DFT results

compound & space group & functional & result \\
\hline
Ti3GaB4 & Pmmm & r²SCAN & interband ε2 (3 eV) 16; interband ε2 (5 eV) 11 \\
C$_5$Hf$_5$Ti & C2/m, No. 12 & r²SCAN & interband ε2 (0.5 eV) 32; interband ε2 (0.75 eV) 19; interband ε2 (1 eV) 17; interband ε2 (1.25 eV) 19; interband ε2 (1.5 eV) 20; interband ε2 (2 eV) 21 \\
BaBiCuSb & P4/nmm, No. 129 & r2SCAN+rVV10 & interband ε2 (3 eV) 12; interband ε2 (5 eV) 6.0 \\
Ca$_2$PPt & Amm2, No. 38 & r²SCAN & interband ε2 (3 eV) 9.7; interband ε2 (5 eV) 4.3 \\
Sr2Au3Sn4Ge & P-4m2 & r²SCAN & interband ε2 (0.5 eV) 109; interband ε2 (0.75 eV) 57; interband ε2 (1 eV) 31; interband ε2 (1.25 eV) 20; interband ε2 (1.5 eV) 15; interband ε2 (2 eV) 17 \\
Ca$_3$Ga$_9$In$_2$ & Immm, No. 71 & r²SCAN & interband ε2 (0.5 eV) 94; interband ε2 (0.75 eV) 46; interband ε2 (1 eV) 31; interband ε2 (1.25 eV) 26; interband ε2 (1.5 eV) 24; interband ε2 (2 eV) 31 \\
HfZr3Pd4 & Pm & r²SCAN & interband ε2 (0.5 eV) 71; interband ε2 (0.75 eV) 46; interband ε2 (1 eV) 36; interband ε2 (1.25 eV) 30; interband ε2 (1.5 eV) 25; interband ε2 (2 eV) 19 \\
Ra2AmIrO6 & Fm-3m & r²SCAN & interband ε2 (3 eV) 1.9; interband ε2 (5 eV) 1.0 \\